Simulation summary

Within r²SCAN, TlPbRu2O7 (thallium lead ruthenium oxide) in Imma is found to have a net spin moment of 0.00 Bohr magnetons per atom.